First-principles data

Crystal, Symmetry, Theory, Result
rhombohedral F6 Hf1 Zn1, #148, r²SCAN with spin–orbit coupling, valence spin splitting 0.00 meV; valence spin splitting coefficient α 0.00 eV Å; conduction spin splitting 0.00 meV; conduction spin splitting coefficient α 0.00 eV Å
K2PdCl4, P4/mmm, r²SCAN with spin–orbit coupling, valence spin splitting 0.00 meV; valence spin splitting coefficient α 0.00 eV Å; conduction spin splitting 0.00 meV; conduction spin splitting coefficient α 0.00 eV Å
C22H30NiS4, P-1, r²SCAN with spin–orbit coupling, valence spin splitting 0.00 meV; valence spin splitting coefficient α 0.00 eV Å; conduction spin splitting 0.00 meV; conduction spin splitting coefficient α 0.00 eV Å
Zr3PS3, I4132, r²SCAN with spin–orbit coupling, valence spin splitting 32 meV; conduction spin splitting 4 meV
orthorhombic S3 Tl1 Y1 Zn1, #63, r²SCAN with spin–orbit coupling, valence spin splitting 0.00 meV; valence spin splitting coefficient α 0.00 eV Å; conduction spin splitting 0.00 meV; conduction spin splitting coefficient α 0.00 eV Å
Y3Ag3ZrSe8, R-3m, r²SCAN with spin–orbit coupling, valence spin splitting 0.00 meV; valence spin splitting coefficient α 0.00 eV Å; conduction spin splitting 0.00 meV; conduction spin splitting coefficient α 0.00 eV Å
NH4PH2S2, Cmme, r²SCAN with spin–orbit coupling, valence spin splitting 0.00 meV; valence spin splitting coefficient α 0.00 eV Å; conduction spin splitting 0.00 meV; conduction spin splitting coefficient α 0.00 eV Å
orthorhombic C4H6N2O3, #19, r²SCAN with spin–orbit coupling, valence spin splitting 0.00 meV; conduction spin splitting 0.00 meV
orthorhombic Hf1 Se4 Sr2, #55, r²SCAN with spin–orbit coupling, valence spin splitting 0.00 meV; valence spin splitting coefficient α 0.00 eV Å; conduction spin splitting 0.00 meV; conduction spin splitting coefficient α 0.00 eV Å
monoclinic Ba2 O5 Te1, #5, r²SCAN with spin–orbit coupling, valence spin splitting 19 meV; conduction spin splitting 0.00 meV
monoclinic Ac1 Al3 Ca1 O7, #4, r²SCAN with spin–orbit coupling, valence spin splitting 21 meV; valence spin splitting coefficient α 0.11 eV Å; conduction spin splitting 0.00 meV
K3ZnF5, I4/mcm, r²SCAN with spin–orbit coupling, valence spin splitting 0.00 meV; valence spin splitting coefficient α 0.00 eV Å; conduction spin splitting 0.00 meV; conduction spin splitting coefficient α 0.00 eV Å
monoclinic Bi6 O16 Ti1 V2, #5, r²SCAN with spin–orbit coupling, valence spin splitting 1 meV; conduction spin splitting 10 meV; conduction spin splitting coefficient α 0.14 eV Å
Hg2Sn3S8, C2/m, r²SCAN with spin–orbit coupling, valence spin splitting 0.00 meV; valence spin splitting coefficient α 0.00 eV Å; conduction spin splitting 0.00 meV; conduction spin splitting coefficient α 0.00 eV Å
triclinic Cl1 Lu1 Mo1 O4, #2, r²SCAN with spin–orbit coupling, valence spin splitting 0.00 meV; valence spin splitting coefficient α 0.00 eV Å; conduction spin splitting 0.00 meV; conduction spin splitting coefficient α 0.00 eV Å
tetragonal At4 Te1 Tl2, #139, r²SCAN with spin–orbit coupling, valence spin splitting 0.00 meV; valence spin splitting coefficient α 0.00 eV Å; conduction spin splitting 0.00 meV; conduction spin splitting coefficient α 0.00 eV Å
monoclinic Rb2 S1 Te2 Zn2, #12, r²SCAN with spin–orbit coupling, valence spin splitting 0.00 meV; valence spin splitting coefficient α 0.00 eV Å; conduction spin splitting 0.00 meV; conduction spin splitting coefficient α 0.00 eV Å
TlCuCdS2, P2/c, r²SCAN with spin–orbit coupling, valence spin splitting 0.00 meV; valence spin splitting coefficient α 0.00 eV Å; conduction spin splitting 0.00 meV; conduction spin splitting coefficient α 0.00 eV Å
monoclinic Ce1 Te4 Tl4, #12, r²SCAN with spin–orbit coupling, valence spin splitting 0.00 meV; valence spin splitting coefficient α 0.00 eV Å; conduction spin splitting 0.00 meV; conduction spin splitting coefficient α 0.00 eV Å
TlBa2PaO6, C2/m, r²SCAN with spin–orbit coupling, valence spin splitting 0.00 meV; valence spin splitting coefficient α 0.00 eV Å; conduction spin splitting 0.00 meV; conduction spin splitting coefficient α 0.00 eV Å
trigonal trimercury dioxide sulfate (Hg3O2(SO4)), #152, r²SCAN with spin–orbit coupling, valence spin splitting 10 meV; valence spin splitting coefficient α 0.10 eV Å; conduction spin splitting 0.00 meV
tetragonal Cl3 Fr2 K5 O2, #139, r²SCAN with spin–orbit coupling, valence spin splitting 0.00 meV; valence spin splitting coefficient α 0.00 eV Å; conduction spin splitting 0.00 meV; conduction spin splitting coefficient α 0.00 eV Å
orthorhombic F6 S1 Sn4, #36, r²SCAN with spin–orbit coupling, valence spin splitting 0.00 meV; conduction spin splitting 100 meV; conduction spin splitting coefficient α 0.72 eV Å
cubic Cs2 I6 Lu1 Na1, #225, r²SCAN with spin–orbit coupling, valence spin splitting 0.00 meV; valence spin splitting coefficient α 0.00 eV Å; conduction spin splitting 0.00 meV; conduction spin splitting coefficient α 0.00 eV Å
monoclinic Ge2 Na4 Se6 Sr1, #5, r²SCAN with spin–orbit coupling, valence spin splitting 12 meV; conduction spin splitting 2 meV
C17H16N2O, P1, r²SCAN with spin–orbit coupling, valence spin splitting 0.00 meV; conduction spin splitting 0.00 meV
C8H8N2O2, P-1, r²SCAN with spin–orbit coupling, valence spin splitting 0.00 meV; valence spin splitting coefficient α 0.00 eV Å; conduction spin splitting 0.00 meV; conduction spin splitting coefficient α 0.00 eV Å
C28H28Br2N2O12, P-1, r²SCAN with spin–orbit coupling, valence spin splitting 0.00 meV; valence spin splitting coefficient α 0.00 eV Å; conduction spin splitting 0.00 meV; conduction spin splitting coefficient α 0.00 eV Å
orthorhombic Ga1 Se6 Y3, #36, r²SCAN with spin–orbit coupling, valence spin splitting 0.00 meV; conduction spin splitting 0.00 meV
monoclinic As6 Ba3 La2 U1, #12, r²SCAN with spin–orbit coupling, valence spin splitting 0.00 meV; valence spin splitting coefficient α 0.00 eV Å; conduction spin splitting 0.00 meV; conduction spin splitting coefficient α 0.00 eV Å
orthorhombic C7H7IO, #29, r²SCAN with spin–orbit coupling, valence spin splitting 0.00 meV; conduction spin splitting 0.00 meV; conduction spin splitting coefficient α 0.07 eV Å
tetragonal S5 Sn1 Sr4, #79, r²SCAN with spin–orbit coupling, valence spin splitting 2 meV; conduction spin splitting 0.00 meV